DFT results

1. surface reaction CH<sub>2</sub>NCH* + O* ⟶ CH<sub>2</sub>NC* + OH* on the Cu(111) slab: r²SCAN+rVV10//rev-vdW-DF2 (remark: not checked against measurements) reaction energy for separately adsorbed reactants and products -0.49 eV
2. wurtzite GaN [P63mc], Mn on Ga's site, charge -1, spin 5/2, about C3v symmetry, nucleus: Ga with 4 N at 1.95 Å, 5.18 Å from the atom with the most spin: HSE06 (remark: the isotropic part lacks core polarization) ⁶⁹Ga isotropic hyperfine coupling 1.83 MHz, axial hyperfine coupling constant b of ⁶⁹Ga (with A∥ = a + 2b) 0.24 MHz
3. β-Si3N4 [P63/m], P on Si's site, net spin 0 μB at charge +1 and 1 μB at charge 0: r²SCAN (remark: one charge is never the lowest (negative U); such barriers missed their lab check, and real ones can be far lower) classical barrier to hole trapping by the defect in charge state 0, from configuration-coordinate curves 0.60 eV
4. diamond (C), pair made of a native C interstitial and a native C interstitial, charge +1, C2h symmetry, atom: the other of the defect's two C, with 3 C as neighbours: r²SCAN (remark: the defect has a further local mode, which wasn't calculated) highest single-atom vibrational wavenumber with all other atoms frozen 1616 cm^-1, Einstein wavenumber along the intermediate principal axis (all other atoms fixed) 1356 cm^-1, lowest vibrational wavenumber from the single-atom partial Hessian (all other atoms frozen) 652 cm^-1
5. pristine NiAl(110), N atom (bonded to N, and to Al and 2 Ni of the surface) of intact adsorbed N2O, θ = 1.08 nm⁻²: r²SCAN ΔSCF on r²SCAN+rVV10 geometries (remark: its lab check passed, but had no case like this; at best metastable, as a reacted form is lower) E<sub>B</sub>(N 1s) (E<sub>F</sub> = 0, calibrated to one experimental line) 398.05 eV
6. wurtzite GaN with 25% Sr and 25% Hf on the cation sublattice, zero external stress, random alloy modelled by one Ga<sub>24</sub>Sr<sub>12</sub>Hf<sub>12</sub>N<sub>48</sub> SQS: HSE06 (remark: not checked against measurements) kt2 (electromechanical coupling) 9.7 %
7. am-InGaZnO<sub>4</sub>, O atom (bonded to 2 In and 2 Zn at 1.96 to 2.42 Å), melt-quench model no. 3, without defects: r²SCAN (remark: such values missed their lab check; a learned potential made the glass) C_Q(¹⁷O) 3.11 MHz, η (EFG) 0.24
8. 4H-CSi, Ca incorporated on the Si sublattice, +1 charge state with 3 unpaired electrons, at the Si k site of the 4H polytype: HSE06 (remark: its small supercell probably lowers the symmetry; from a small supercell, whose images affect the defect strongly) on-site spring constant k<sub>min</sub> of calcium in the most compliant direction 9.3 eV/Å², on-site force constant of Ca along the intermediate principal axis 12.9 eV/Å², maximum principal value of the onsite force-constant tensor Φ<sub>ii</sub> of the calcium atom 13.3 eV/Å²
9. gas-phase reaction Hf(N(CH3)2)3Cp → Hf(CH3NCH2)(N(CH3)2)Cp + HN(CH3)2: r²SCAN+rVV10//PBE0-D3(BJ) (remark: not checked against measurements) enthalpy of reaction at 298 K 222.2 kJ mol⁻¹
10. SnO2 (P42/mnm) with Nb on 6.25% of the Sn sites (1.7×10²¹ cm⁻³), periodic array of neutral dopants, at the undoped r2SCAN lattice, no spin-orbit coupling: HSE06 on r²SCAN geometries (remark: not checked against measurements) shift of the lowest majority-spin component of the split CBM relative to the undoped CBM 0.021 eV, share of spectral weight held by the lowest level resulting from the splitting of the majority-spin CBM 15 %, 2nd-lowest majority-spin CBM sublevel shift (doped minus undoped) 0.282 eV, spectral weight of the second-lowest level into which the conduction band edge splits (majority spin) 78 %
11. BPSG with an atomic ratio B:P:Si = 3:2:14 (modeled as Si<sub>28</sub>B<sub>6</sub>P<sub>4</sub>O<sub>75</sub>), one H2O molecule, at the bottleneck window of one cell, a ring made up of 6 Si, 1 B, 1 P and 8 O, centered 2.13 Å from the nearest atom of the guest-free glass, shortest contact r(H···O) = 1.77 Å: transition-state theory on r²SCAN+rVV10 (remark: not checked against measurements; the glass is a bond-switching model; may hold only below about 10^2 Pa; a lower path may be missing; uncertain by an order of magnitude or more; a real film may be far more permeable) log₁₀[P/(mol m⁻¹ s⁻¹ Pa⁻¹)] (that cell, dilute gas, 25 °C) -16.8
12. RuBr + O⁺ + 2e⁻ channel in the electron ionization of gas-phase RuOBr: B2GP-PLYP-D3(BJ)//ωB97X-D3(BJ) (remark: not checked against measurements; a ground state's spin is unsure) minimum energy thermochemically required for the reaction at 0 K 18.47 eV
13. beta-Ga<sub>2</sub>O<sub>3</sub>, Zn incorporated on the Ga sublattice, charge 0, spin 1/2, on the Ga site with 4 O at a mean 1.84 Å, about Cs symmetry, nucleus: Ga with 6 O at 1.88 to 2.10 Å, 4.35 Å from the atom with the most spin, mean of 2 alike: DD-PBE0 on HSE06 geometries (remark: the sign means little, as η is near 1) ⁶⁹Ga quadrupolar coupling constant C<sub>Q</sub> 16.5 MHz
14. amorphous SiO2 with 4.1 OH per nm², tricarbonyl(1,3-cyclohexadiene)ruthenium adsorbed on a full inhibitor layer of acetic acid (bound by AcOH + OH* → C2H3O2* + H2O; 3.4 per nm²), 1.45 nm² cell: ωB97M-V//r²SCAN+rVV10 (remark: not checked against measurements; one patch of a glass that a learned potential made; the slab has a lower form) energy of molecular adsorption, with negative values meaning bound -0.80 eV
15. vacuum-separated ZrO<sub>2</sub> (001) slab containing 8 cation planes and constructed from the non-centrosymmetric orthorhombic structure (space group Pca2_1), bulk polarization along c, pristine surfaces, named by the polarization of the unrelaxed slab: r²SCAN+rVV10 (remark: not checked against measurements; the film left that phase as it relaxed, and what it became depends on the search) eff. coordination no., cation layer 7 from the positive-polarization side 5.8, eff. coordination no., cation layer 8 from the positive-polarization side 4.7
16. an adlayer of SiCl on Si-terminated MnP-type RhSi(011) (axes b < a < c), 1.58 nm² cell: rev-vdW-DF2 work function Φ at 0.6 nm⁻² 4.94 eV, mean Bader charge per adsorbate at 0.6 per nm² 0.30 e, work function Φ at 2.5 nm⁻² 5.11 eV, mean Bader charge per adsorbate at 2.5 per nm² 0.32 e, work function Φ at 5.1 nm⁻² 5.20 eV, mean Bader charge per adsorbate at 5.1 per nm² 0.32 e